First-principles data

crystal, symmetry, system, functional, remark, result
Sc3P2, Pnma, "As substituting for P (7-fold site), 1 in 16", r²SCAN+D3(BJ)-ATM+SOC, -, density of states N(E) averaged over approximately EF ± 0.4 eV 0.678 states/eV per atom
Mg₄Ag₅Bi intermetallic, P4/mmm, -, DFT-r2SCAN, doubtful, density of states N(E) averaged over approximately EF ± 0.4 eV 0.252 states/eV per atom
famatinite (Cu₃SbS₄), -, "Li_{Sb}, 1 in 4", DFT-HSE06, -, density of states N(E) averaged over approximately EF ± 0.4 eV 0.330 states/eV per atom
Sr2Au4ZnAl3, P-4m2, "Ag substituting for Au (site 2 of 3), 25% Ag", DFT-HSE06, -, density of states N(E) averaged over approximately EF ± 0.4 eV 0.426 states/eV per atom
palladium bismuth telluride (PdBiTe), P2₁3, -, SCAN, -, density of states N(E) averaged over approximately EF ± 0.4 eV 0.428 states/eV per atom
TiCoNiZn intermetallic, F4̄3m, "Ir_{Co}, 1 in 8", MVS, -, density of states N(E) averaged over approximately EF ± 0.4 eV 0.536 states/eV per atom; electron spin polarization in an energy window around EF 24.51 %
WMo2Cr, P4mm, "Re substituting for W, 1 in 8", SCAN+rVV10, -, density of states N(E) averaged over approximately EF ± 0.4 eV 0.604 states/eV per atom
La6In2CN, Fm-3m, -, DFT (LDA), -, density of states N(E) averaged over approximately EF ± 0.4 eV 0.648 states/eV per atom
LaYGa₂Al₂ intermetallic, P3̄m1, "neutral V_{La}, 24-atom cell", OFR2, -, density of states N(E) averaged over approximately EF ± 0.4 eV 0.574 states/eV per atom
W2MoN3, P-6m2, "neutral W-on-Mo antisite, 24-atom cell", vdW-DF, -, density of states N(E) averaged over approximately EF ± 0.4 eV 0.484 states/eV per atom
WC-type RuB, -, "N_{B}, 25% N", DFT-HSE06, -, density of states N(E) averaged over approximately EF ± 0.4 eV 0.239 states/eV per atom
AgSbTe₂, P3̄m1, "neutral V_{Te} (next to 6 Sb), 36-atom cell", DFT-r2SCAN, "doubtful: the cells may differ in a second way, such as a distortion that only some of them made, so their differences needn't come from the stated change", density of states N(E) averaged over approximately EF ± 0.4 eV 0.369 states/eV per atom
CoCuAl₄ intermetallic, P3m1, -, DFT-r2SCAN, -, density of states N(E) averaged over approximately EF ± 0.4 eV 0.401 states/eV per atom; electron spin polarization in an energy window around EF -21.74 %; largest atomic spin magnetic moment 1.028 μ_B
AlSc₃Cu₄Sr₄N₄, I4mm, -, DFT-PBEsol, -, "density of states N(E) averaged over approximately EF ± 0.4 eV 0.305 states/eV per atom; GH 17.40 GPa; E_VRH 48.15 GPa; maximum phonon frequency at Γ (simulation cell) 750.7 1/cm; energy of mixing ΔE_mix (reference states: SrCuAlN and SrCuScN, both in space group P4/nmm) 1.886 meV per atom; Voigt-Reuss-Hill Poisson ratio ν_VRH 0.384"
Cr₃MnGa₂ intermetallic, P4mm, "Al_{Ga} (next to 6 Cr, 4 Ga and 4 Mn), 1 in 8", r²SCAN+rVV10, -, density of states N(E) averaged over approximately EF ± 0.4 eV 0.710 states/eV per atom
Pt5PbSi, P4/mmm, "Bi substituting for Si, 1 in 4", DFT-r2SCAN, -, density of states N(E) averaged over approximately EF ± 0.4 eV 0.241 states/eV per atom
CaY2SnN, P4/mmm, "neutral Y-on-Ca antisite, 30-atom cell", DFT (LDA), -, density of states N(E) averaged over approximately EF ± 0.4 eV 0.469 states/eV per atom
Ti₇Co₃ intermetallic, P6₃mc, "neutral V_{Ti} (site 2 of 3), 40-atom cell", HSE12, -, density of states N(E) averaged over approximately EF ± 0.4 eV 0.599 states/eV per atom
orthorhombic perovskite IrCaO₃, -, -, HISS, -, density of states N(E) averaged over approximately EF ± 0.4 eV 0.295 states/eV per atom
CoNi3Al4, P4/mmm, "Fe substituting for Co, 1 in 8", r²SCAN+rVV10, -, density of states N(E) averaged over approximately EF ± 0.4 eV 0.386 states/eV per atom; electron spin polarization in an energy window around EF 0.30 %; total spin magnetic moment of the cell 9.566 μ_B; largest atomic spin magnetic moment 1.171 μ_B
calcium gallium germanide (Ca₃Ga₂Ge₄), C2/m, "In_{Ge} (next to 1 Ga and 2 Ge), 1 in 12", optB88-vdW, -, density of states N(E) averaged over approximately EF ± 0.4 eV 0.245 states/eV per atom
Y₂Pt₄InGa intermetallic, P3̄m1, "Zn_{Pt} (next to 3 Ga, 4 Pt and 4 Y), 6.25% Zn", MS0, -, density of states N(E) averaged over approximately EF ± 0.4 eV 0.479 states/eV per atom
SrAg₈Ga₄ intermetallic, C2/m, "neutral V_{Ga}, 26-atom cell", DFT-PBEsol, -, density of states N(E) averaged over approximately EF ± 0.4 eV 0.338 states/eV per atom
hafnium titanium nitride (Hf₃TiN₄), P4/mmm, -, DFT-PBEsol, -, density of states N(E) averaged over approximately EF ± 0.4 eV 0.354 states/eV per atom